crystal & space group & system & theory & lowest optical phonon at the zone centre (negative if imaginary) [cm⁻¹] \\
\hline
HfPt2Se5Te & P3m1 & -2.4% biaxial strain in the (0001) plane, other dimensions held & rVV10 & 24.88 \\